DFT results

We ran r²SCAN on a (12-32)-oriented surface of Ba₄PdO₆ (No. 167) and found that its surface energy is 0.83 J/m².